At the rev-vdW-DF2 level, an ordered monolayer of the alkene C6H12 (C-H* + R-CH=CH2 → C-CH2CH2R*, R = butyl) on diamond(111):H at full coverage (one H per topmost C atom) (4.56 molecules per nm², 1 per cell) (remark: this kind of calculation missed its lab check) shows a monolayer thickness (from the uncoated surface's top atom to the molecules', not counting H) of 7.6 Å. According to rev-vdW-DF2, an ordered monolayer of the amine C12H27N (R-NH2 → RNH2*, R = dodecyl) on unmodified RuAl (110) surface (5.32 molecules per nm², 2 per cell) (remark: this kind of calculation missed its lab check; r2SCAN+rVV10's magnetism here may be an artefact) has a monolayer thickness (from the uncoated surface's top atom to the molecules', not counting H) of 16.2 Å. At the rev-vdW-DF2 level, an ordered monolayer of the phosphonic acid C4H11O3P (R-PO(OH)2 → RPO3* + H2, R = butyl) on bare Ta(110) surface (4.35 molecules per nm², 1 per cell) (remark: this kind of calculation missed its lab check) shows a monolayer thickness (from the uncoated surface's top atom to the molecules', not counting H) of 7.2 Å. According to rev-vdW-DF2, an ordered monolayer of the alcohol C4H10O (R-OH → RO* + ½ H2, R = butyl) on bare Ag(111) (3.97 molecules per nm², 2 per cell) (remark: this kind of calculation missed its lab check) has a monolayer thickness (from the uncoated surface's top atom to the molecules', not counting H) of 5.3 Å. At the rev-vdW-DF2 level, an ordered monolayer of the carboxylic acid C3H6O2 (R-COOH → RCOO* + ½ H2, R = ethyl) on bare Au(111) surface (4.58 molecules per nm², 1 per cell) (remark: this kind of calculation missed its lab check; without the herringbone reconstruction) shows a monolayer thickness (from the uncoated surface's top atom to the molecules', not counting H) of 4.2 Å. According to rev-vdW-DF2, an ordered monolayer of the thiol C6H5F9S (R-SH → RS* + ½ H2, R = 1H,1H,2H,2H-perfluorohexyl) on bare Pt(111) surface (3.75 molecules per nm², 1 per cell) (remark: this kind of calculation missed its lab check) has a monolayer thickness (from the uncoated surface's top atom to the molecules', not counting H) of 9.2 Å. At the rev-vdW-DF2 level, an ordered monolayer of the carboxylic acid C7H5F9O2 (R-COOH → RCOO* + ½ H2, R = 1H,1H,2H,2H-perfluorohexyl) on bare Ni(111) (2.4 molecules per nm², 1 per cell) (remark: this kind of calculation missed its lab check) shows a monolayer thickness (from the uncoated surface's top atom to the molecules', not counting H) of 7.4 Å. At the rev-vdW-DF2 level, an ordered monolayer of the amine C10H6F17N (R-NH2 → RNH2*, R = 1H,1H,2H,2H-perfluorodecyl) on bare Ru(0001) (2.65 molecules per nm², 1 per cell) (remark: this kind of calculation missed its lab check) shows a monolayer thickness (from the uncoated surface's top atom to the molecules', not counting H) of 11.5 Å. According to rev-vdW-DF2, an ordered monolayer of the carboxylic acid C8H8O2 (R-COOH → RCOO* + H*, R = benzyl, H* on a surface anion) on bare α-Al2O3(0001) (3.41 molecules per nm², 2 per cell) (remark: this kind of calculation missed its lab check) has a monolayer thickness (from the uncoated surface's top atom to the molecules', not counting H) of 5.8 Å. At the rev-vdW-DF2 level, an ordered monolayer of the carboxylic acid C3H6O2 (R-COOH → RCOO* + ½ H2, R = ethyl) on bare Ir(111) (4.49 molecules per nm², 2 per cell) (remark: this kind of calculation missed its lab check) shows a monolayer thickness (from the uncoated surface's top atom to the molecules', not counting H) of 4.5 Å. At the rev-vdW-DF2 level, an ordered monolayer of the phosphonic acid C6H7O3P (R-PO(OH)2 → RPO3H* + ½ H2, R = phenyl) on bare Pd(111) surface (4.36 molecules per nm², 2 per cell) (remark: this kind of calculation missed its lab check; r2SCAN+rVV10's magnetism here may be an artefact; without spin, though the layer may be magnetic) shows a monolayer thickness (from the uncoated surface's top atom to the molecules', not counting H) of 7.3 Å. At the rev-vdW-DF2 level, an ordered monolayer of the phosphonic acid C18H39O3P (R-PO(OH)2 → RPO3* + H2, R = octadecyl) on bare NiAl(110) (4.33 molecules per nm², 1 per cell) (remark: this kind of calculation missed its lab check) shows a monolayer thickness (from the uncoated surface's top atom to the molecules', not counting H) of 20.1 Å.